1. uncovered (111) face of rhodium, surface Rh atom (bonded to 9 Rh, and to O of the adsorbate; level with the adsorbate-free surface's top heavy atom) beside intact adsorbed dicobalt hexacarbonyl tert-butylacetylene, coverage 1.01 × 10¹⁴ cm⁻²: r²SCAN ΔSCF on r²SCAN+rVV10 geometries (remark: its lab check passed, but had no case like this; at best metastable, as a reacted form is lower) Rh 3d5/2 BE (vs. E_F, one-point calibration to experiment) 306.86 eV, Rh 3d5/2 core-level shift with respect to the substrate line -0.36 eV, initial-state Rh 3d5/2 chemical shift referenced to the substrate signal -0.41 eV, ΔBE_final(Rh 3d5/2) vs. substrate peak 0.05 eV
2. amorphous Si3N4 with 4.3 NH2 and 4.3 NH per 100 Å² of surface, reaction N-H* + Mo(MeCp)(CO)2(NO) → N-Mo(CO)2(NO)* + MeCpH (Mo(MeCp)(CO)2(NO) = dicarbonyl(methylcyclopentadienyl)(nitrosyl)molybdenum) at a full inhibitor layer of acetylacetone (enol) (bound by Hacac + NH2* → C5H7O2* + NH3; 3.4 per nm²), less one molecule per cell,, cell footprint 1.16 nm²: r²SCAN+rVV10 (remark: an unconfirmed saddle; one patch of a glass that a learned potential made; the slab has a lower form) interatomic distance between the reacting hydrogen and carbon atoms at the transition state 1.38 angstrom, interatomic distance between the reacting molybdenum and nitrogen atoms at the transition state 2.21 angstrom, interatomic distance between the reacting nitrogen and hydrogen atoms at the transition state 1.40 angstrom, transition-state Mo···C separation, minimum of 5 reacting pairs 2.47 angstrom, transition-state Mo···C separation, maximum of 5 reacting pairs 3.90 angstrom
3. SiCl4 adsorbed on the hydroxylated (10-10) surface of wurtzite ZnO carrying 3.0 terminal OH, 3.0 bridging OH and 3.0 H2O per nm², not dissociated, surface concentration 0.75E14 cm-2: r²SCAN+rVV10 (remark: partly dissociated, with a bond stretched by over 18%; at best metastable, as a reacted form is lower in r2SCAN+rVV10; a bond of the surface opens) adsorption-induced deformation energy of the surface 3.66 eV, adsorbate contribution to the deformation energy 4.86 eV, interaction energy (E_int) of the distorted fragments, adsorbate and surface -9.39 eV, ΔE_c,nl on adsorption (nonlocal dispersion term) -0.63 eV, ΔZPE_ads 0.03 eV, highest harmonic vibrational frequency of the adsorbate 677 cm⁻¹
4. ZnO (P63mc) with Al on 6.25% of the Zn sites (2.6×10²¹ cm⁻³), periodic array of neutral dopants, at the undoped r2SCAN lattice, no spin-orbit coupling: LAK on r²SCAN geometries (remark: the same calculation in HSE06 missed its lab check) E_F − E_V 3.097 eV, upward shift of the absorption onset energy 1.860 eV, optical (conductivity) effective mass of electrons 0.587 mₑ, ω_p (unscreened) 2.49 eV
5. HfO2 on Si(110) with an interfacial SiO2 layer, O atom (bonded to 1 Si at 1.60 Å and 1 Hf at 1.94 Å with an angle of 142°; 3.3 Å from the defect's centre; 1.3 Å into the amorphous SiO2 from the SiO2/HfO2 interface nearest the channel's lower face) at interstitial H (charge -1; 2.3 Å into the amorphous SiO2 from the SiO2/HfO2 interface nearest the channel's lower face) in a stack: PBEsol ΔSCF on HSE06 geometries (remark: atoms' shifts narrowly missed their lab check; one small model of the interface; a bond of the stack has broken) ΔE_B(O 1s) relative to the same atom in the defect-free system -0.10 eV, O 1s chemical shift due to initial-state effects, relative to the same atom in the defect-free system -0.08 eV, final-state component of the O 1s CLS vs. the same atom in the defect-free cell -0.02 eV
6. InGaZnO4 in the amorphous phase, Zn atom (bonded to 4 O; 3.91 Å from the defect) at an O vacancy holding two H (charge 0; as two H on metals; the missing O was bonded to 1 Ga and 3 Zn; nearest metals Zn at 1.7 Å, Zn at 1.9 Å, Zn at 2.5 Å, Ga at 3.1 Å and In at 3.4 Å): HSE06 on r²SCAN geometries (remark: such values missed their lab check; a learned potential made the glass) ⁶⁷Zn C_Q -12.9 MHz
7. gaseous WOF4(NHMe2), name: (dimethylamine)tetrafluorooxotungsten: ωB97M-V without VV10//ωB97X-D3(BJ) dipole moment 5.05 D
8. quartz (silicon dioxide) (P3_221, No. 154), fluorine–germanium complex (F_O–Ge_Si), charge 0, spin 1/2, about C1 symmetry, nucleus: Si with 4 O at 1.61 to 1.62 Å, 2.98 Å from the atom with the most spin: DD-PBE0 on HSE06 geometries net unpaired spin inside the atomic Voronoi polyhedron 0.001 electrons